P on Si's site with added H near the interface of nitrided SiO2 on the polar faces of 4H-SiC, nitrided SiO$_2$/4H-SiC interface 1 (Si face, (0001)), 3.3 Å into the 4H-SiC | DFT (r2SCAN) (remark: one site in one model; the passivant doesn't stay bonded at the defect; this method missed its lab check) | C-H bond length (charge state 0): 1.153 Å | harmonic C-H stretch wavenumber (charge state 0): 2064 cm-1 | anharmonic C-H stretch wavenumber (charge state 0): 1672 cm-1 | harmonic C-D stretch wavenumber (charge state 0): 1516 cm-1 | anharmonic C-D stretch wavenumber (charge state 0): 1284 cm-1